Calculated properties

When InGaZnO4 [R3m] (-2% biaxial strain in the (11-20) plane) is calculated with r2SCAN, the V/N is 12 Å3/atom. We ran HSE06 on ordered Sn<sub>0.25</sub>Ge<sub>0.75</sub>O<sub>2</sub> [No. 71] and found that its mixing enthalpy with respect to P42/mnm GeO<sub>2</sub> and P42/mnm SnO<sub>2</sub> is 42.06 meV per atom.